First-principles data

Formula & Symmetry & System & Method & Remark & Surface energy [J/m2] & experiment \\
\hline
(110) zinc blende cadmium sulphide surface & #216 & slab thickness = 12.5 Å & PET-OMAD-S (machine-learned potential) & - & 0.42 & - \\
(10$\bar{1}$0) YAl$_{2}$N$_{3}$ surface & #164 & slab thickness = 10.8 Å & BLYP & doubtful: it includes the strain energy of another functional's geometry & 1.99 & - \\
(110) zinc blende indium bismuthide surface & - & slab thickness = 9.7 Å & PBEsol & doubtful: it includes the strain energy of another functional's geometry & 0.33 & - \\
SrAuSi3 & I4mm & (100) surface, 8.8 Å film & MACE-MPA-0 (machine-learned potential) & - & 0.68 & - \\
(11$\bar{2}$0) PtIr surface & #166 & slab thickness = 5.5 Å & PET-OMAD-S (machine-learned potential) & - & 2.67 & - \\
SrCaSi & Pnma & (010) surface, 4.9 Å film & PET-OMat-S (machine-learned potential) & - & 0.46 & - \\
(11$\bar{2}$0) ilmenite-type zinc metagermanate surface & - & slab thickness = 10.0 Å & r2SCAN & doubtful: the cells may differ in a second way, such as a distortion that only some of them made, so their differences needn't come from the stated change & 1.39 & - \\
(10$\bar{1}$0) Al$_{6}$C$_{3}$SeS$_{2}$ surface & #157 & slab thickness = 15.5 Å & PBEsol & - & 1.13 & - \\
beta-Ag2Te & P21/c & (010) surface, 4.4 Å film & PET-MAD-S 1.6 (machine-learned potential) & - & 0.28 & - \\
NbP & I41md & (110) surface, 10.6 Å film & PET-MAD-S 1.6 (machine-learned potential) & - & 2.21 & - \\
(11$\bar{2}$0) SrPbTe$_{2}$ surface & #166 & slab thickness = 7.1 Å & PBEsol & doubtful: it includes the strain energy of another functional's geometry & 0.63 & - \\
C14 ScMn2 & P63/mmc & (10-10) surface, 8.4 Å film & PBEsol & doubtful & 2.20 & - \\
(11$\bar{2}$0) CoNi surface & #187 & slab thickness = 4.9 Å & MEAM (force field) & - & 1.99 & - \\
(11$\bar{2}$0) 3R-LaCuO$_{2}$ surface & - & slab thickness = 5.7 Å & PBEsol & - & 0.83 & - \\
(111) cubic strontium fluoride surface & #225 & slab thickness = 13.3 Å & WC & doubtful: it includes the strain energy of another functional's geometry & 0.36 & surface energy 0.42 J/m² (single crystal, (111) face, cleavage) \\
(100) Na$_{5}$Cl$_{3}$I$_{2}$ surface & #12 & slab thickness = 18.4 Å & PET-OMat-S (machine-learned potential) & - & 0.22 & - \\